Relaxed structures from a DFT study of the gas-phase protolysis TaH3(CH3O)2 + H2 → TaH4(CH3O) + CH3OH

They can include metastable forms and fragments. Learned potentials proposed many of the starting structures.

The products' complex (2 C, 11 H, 2 O and 1 Ta atoms, singlet), relaxed in ωB97X-D3(BJ):
16
pbc="F F F"
Ta -0.001 0.355 -0.002
C -1.868 2.418 1.671
H -2.919 2.249 1.391
H -1.749 2.24 2.751
H -1.596 3.46 1.443
O -1.043 1.541 0.95
C 1.581 -2.338 -0.975
H 0.743 -2.757 -1.55
H 1.467 -2.606 0.081
H 2.545 -2.7 -1.364
O 1.551 -0.9 -1.025
H -0.947 -1.132 -0.049
H 0.653 -0.728 1.287
H -0.949 0.084 -1.466
H 1.638 -0.572 -1.93
H 0.894 1.385 -1.213
